Calculated properties

## CaCu₅(30-31) slab (P6/mmm)
r2SCAN meta-GGA results
surface formation energy: 1.3 J/m2

## K₂CuNbSe₄ (Fddd)
r2SCAN meta-GGA results
total magnetic moment per atom: 0.0 μB per atom

## Mg4Te3S (Pmm2)
r2SCAN+rVV10 results
static relative permittivity: 7

## SrAgTeF (P4/nmm)
r2SCAN+rVV10 results
density ρ: 6.38 g/cc
ΔE vs. competing phases: -25 meV atom⁻¹
energy of cohesion: 4.30 eV per atom